{"compound": "LaPd2Ga", "space_group": "R-3m", "system": "Al substituting for Ga, 1 in 8", "method": "BEEF-vdW", "remark": "doubtful: it includes the strain energy of another functional's geometry", "substitution energy [eV]": -0.2}
{"compound": "SbSe2", "system": "2D slab", "method": "DFT-r2SCAN", "WF [eV]": 5.4}
{"compound": "TaSn3S4Se4", "space_group": "P2/m", "system": "I substituting for Se (next to 3 Sn), 1 in 8", "method": "DFT-r2SCAN", "remark": "doubtful: it includes the strain energy of another functional's geometry", "substitution energy [eV]": 0.3}
{"compound": "ordered Mg0.8Zn0.2S0.2Te0.2Se0.6", "space_group": "P1", "method": "DFT-HSE06", "calculated E_gap [eV]": 3.3}
{"compound": "HfPtSe8Sn2", "space_group": "Cm", "method": "HSE06+D3", "calculated E_gap [eV]": 1.2}
{"compound": "MoFePtNi", "space_group": "I-4m2", "method": "DFT-PBEsol", "density of electronic states g(E) within roughly 0.2 eV on either side of the Fermi level [states/eV per atom]": 0.969, "mean Fermi velocity ⟨v_F⟩ [10⁵ m/s]": 2.832, "degree of spin polarisation around E_F [%]": -28.36, "isotropic shear modulus μ (Hill approximation) [GPa]": 111.2, "modulus of elasticity (Hill average) [GPa]": 291.5, "elastic stiffness constant C11 [GPa]": 319.6}
{"compound": "In3Sb2", "space_group": "P-3m1", "system": "(10-10) facet, 17.0 Å thick film", "method": "MGGAC", "density of electronic states g(E) within roughly 0.2 eV on either side of the Fermi level [states/eV per atom]": 0.185}
{"compound": "Cl4HgK2", "space_group": "C2/m", "system": "(010) facet, 4.2 Å thick film", "method": "DFT-HSE06", "calculated E_gap [eV]": 4.8}
{"compound": "Br2PdSe6", "space_group": "P-1", "system": "neutral missing Br atom, 27-atom supercell", "method": "r2SCAN+D3(BJ)", "calculated widest DOS gap near the Fermi level E_F [eV]": 0.478, "calculated occupied-unoccupied gap [eV]": 0.478}
{"compound": "Y4Co4InGa", "space_group": "P4/m", "method": "HISS", "remark": "doubtful: it relaxed to a cell whose proportions differ from the given one's by over 8%", "calculated E_gap [eV]": 0.0}
{"compound": "Ga2NiPtSr", "space_group": "Cmme", "method": "DFT-PBEsol", "density of electronic states g(E) within roughly 0.4 eV on either side of the Fermi level [states/eV per atom]": 0.531}
{"compound": "Ga2Ir3La3", "space_group": "Cmcm", "method": "r2SCAN+D3(BJ)", "density of electronic states g(E) within roughly 0.4 eV on either side of the Fermi level [states/eV per atom]": 0.621}
{"compound": "Br6Cu2Te", "space_group": "R-3", "method": "r2SCAN+D3(BJ)", "average electron effective mass [m_0]": 0.62}
{"compound": "HfTi2In", "space_group": "P4/mmm", "system": "neutral O interstitial, 32-atom cell, from the pure elements", "method": "MACE-MPA-0 (machine-learned potential)", "formation enthalpy [eV]": -5.6}
{"compound": "Al8LaMn4", "space_group": "C2/m", "system": "Pb dopant on an Al site (10-fold site), 1/16 substitution", "method": "BEEF-vdW", "remark": "not the ground state", "density of electronic states g(E) within roughly 0.4 eV on either side of the Fermi level [states/eV per atom]": 0.645, "degree of spin polarisation around E_F [%]": -36.75, "net magnetic moment of the simulation cell (spin only) [μ_B]": 19.03, "maximum spin magnetic moment on a single atom [μ_B]": 2.564}
{"compound": "Rh2SnY3", "space_group": "P4/mmm", "system": "(110) facet, 9.5 Å thick film", "method": "HISS", "WF [eV]": 3.5}